Compound, Space group, Functional, Remark, Result
trigonal MgTiWO6, P-31c, r²SCAN, -, "electron occupation of the 3d subshell per titanium atom 1.9; titanium 3d band centre (filled states only, valence band top at zero) -3.16 eV; electron occupation of the 5d subshell per tungsten atom 3.0; tungsten 5d band centre (filled states only, valence band top at zero) -4.32 eV; electron occupation of the 2p subshell per oxygen atom 4.9; oxygen 2p band centre (filled states only, valence band top at zero) -2.34 eV"
orthorhombic ZnPd(NH3)4(C2O4)2·4H2O, I222, r2SCAN+rVV10, -, "electron occupation of the 2p subshell per nitrogen atom 4.3; nitrogen 2p band centre (filled states only, valence band top at zero) -5.63 eV; electron occupation of the 1s subshell per hydrogen atom 0.4; hydrogen 1s band centre (filled states only, valence band top at zero) -7.12 eV; electron occupation of the 3d subshell per zinc atom 10; zinc 3d band centre (filled states only, valence band top at zero) -3.93 eV"
orthorhombic CaRuIn4, Cmcm, r²SCAN, -, electron occupation of the 4d subshell per ruthenium atom 7.7; band center ε_4d − EF of occupied Ru states -1.56 eV; electron occupation of the 5s subshell per indium atom 1.2; band center ε_5s − EF of occupied In states -5.40 eV; electron occupation of the 5p subshell per indium atom 2.1; band center ε_5p − EF of occupied In states -2.87 eV
tetragonal BaPd2Zn9, I41/amd, r²SCAN, -, hyperbolic spectral bandwidth Δ(ħω) 0.00 eV; average interband dielectric loss factor ε″ over the 800–2500 nm band 55
orthorhombic Na2S·5H2O, Cmcm, r2SCAN+rVV10, -, average QTAIM atomic volume of Na 8.7 Å3; average QTAIM atomic volume of O 19.2 Å3; average QTAIM atomic volume of H 2.2 Å3; average QTAIM atomic volume of S 33.0 Å3
CoRhPt2, Cmmm, r²SCAN, -, net magnetization 0.67 T; spin polarization at the Fermi level -20 %
cubic Sc3Cu3Bi4, I-43d, r2SCAN shifted to the HSE06 gap + SOC, -, n∞ 5.78; electronic dielectric constant 33.4; n at 589 nm 4.37; direct absorption edge (α = 1 μm⁻¹) 0.61 eV; calculated absorption threshold measured from the band-gap energy 0.20 eV; direct absorption edge (α = 10 μm⁻¹) 0.86 eV
monoclinic Y8PtGa2, C2/m, r²SCAN, -, nearest-neighbour bond length d(Y–Pt) 2.94 Å; nearest-neighbour bond length d(Y–Ga) 2.98 Å
Pd5Sn7, C2, r²SCAN, -, density of states at the Fermi level with spin-orbit coupling 0.33 per eV per atom
monoclinic C14H14Cl2N2O4Pt, C2/c, r2SCAN+rVV10, -, average QTAIM atomic volume of N 11.4 Å3; average QTAIM atomic volume of H 5.8 Å3; average QTAIM atomic volume of Pt 22.2 Å3; average QTAIM atomic volume of C 9.4 Å3; average QTAIM atomic volume of O 15.7 Å3; average QTAIM atomic volume of Cl 32.4 Å3
tetragonal Ca2HfPt7P3, I-4m2, r²SCAN, -, absorption cross section per unit volume of a small sphere in water from 400 to 700 nm 15 μm²/μm³; absorption cross section per unit volume of a small sphere in water from 700 to 1350 nm 4.6 μm²/μm³
MgCu4Ga, F-43m, r²SCAN, "metallic, and in good metals electrons carry most of the heat", ratio of bulk modulus to shear modulus 3.39; longitudinal wave speed cL 4.78 km/s; shear-wave speed cs 2.20 km/s; mean sound speed 2.48 km/s; TD 311 K; glass limit of κ_lat 0.91 W/(m K)
orthorhombic LiB6O9F, Pna21, r²SCAN, -, convex hull distance ΔE_hull 0.0 meV per atom; E_coh per atom 6.46 eV per atom; density 2.21 g/cc
cubic K2SCl6, Fm-3m, r2SCAN+rVV10 shifted to the HSE06 gap, -, direct absorption edge (α = 10 μm⁻¹) 3.02 eV; coefficient of direct absorption for 589 nm light 0.00 per μm; η_max of an ideal 0.5 μm thick solar cell (direct transitions only) 4.6 %
tetragonal YPdZnGe2, I-4m2, r²SCAN, -, average Bader charge of Y 1.70 e; average Bader charge of Pd -0.71 e; average Bader charge of Zn 0.27 e; average Bader charge of Ge -0.63 e
monoclinic SmO(OH), P21/m, r²SCAN, -, average electron effective mass 0.49 mₑ